compound  system  functional  remark  result
pristine AlN(10-10)  ordered monolayer of the carboxylic acid C12H24O3 (R-COOH → RCOO* + H*, R = 11-hydroxyundecyl, H* on a surface anion)  rev-vdW-DF2  this kind of calculation missed its lab check  most stable coverage by energy per molecule (among 2.59, 3.24 and 4.32) 3.24 molecules/nm²
cubic cadmium telluride  Sb-on-Cd substitution (SbCd)  DD-RSH-CAM  -  r_min(Sb–Cd), charge state q = -1 2.84 Å; displacement of Sb from the lattice site in charge state -1 1.09 Å